Simulation summary

- Y2ScAlS6 [R3, no. 146]: r2SCAN energy separation between the two highest valence bands 0.08 eV